Calculated properties

r²SCAN+U+rVV10 gives MnTeCl$_{6}$ (C2/m, no. 12) a chlorine 3p band centre (filled states only, valence band top at zero) of -2.13 eV.

r²SCAN+U+rVV10 gives NaTlNiCl6 (P-31c) a chlorine 3p band centre (filled states only, valence band top at zero) of -1.45 eV.

r²SCAN+rVV10 gives spinel CdIn2Se4 (Fd-3m) a selenium 4p band centre (filled states only, valence band top at zero) of -1.95 eV.

r²SCAN+rVV10 predicts that RbCuHfTe$_{2}$S (Cmcm, no. 63) has a tellurium 5s band centre (filled states only, valence band top at zero) of -11.40 eV, a per-atom electron population of the occupied Te(5p) states of 4.7, a tellurium 5p band centre (filled states only, valence band top at zero) of -2.88 eV, a per-atom electron population of the occupied S(3p) states of 4.9 and a sulfur 3p band centre (filled states only, valence band top at zero) of -4.03 eV.